First-principles data

A neutral Ga-on-Zn antisite (site 2 of 2) in Zn3GaO4 in I-42m (32-atom cell) was studied in HSE06, where its DOS near E$_{F}$ (about ±0.4 eV) equals 0.100 states/eV per atom.